FeNiO3 [R3, no. 146] / HSE / maximum absolute local magnetic moment on Fe (atomic-sphere integration): 3.92 Bohr magnetons / maximum absolute local magnetic moment on Ni (atomic-sphere integration): 1.67 Bohr magnetons
Ba3LaY2Cu6O14 [Fmm2] / HSE / maximum absolute local magnetic moment on Cu (atomic-sphere integration): 0.68 Bohr magnetons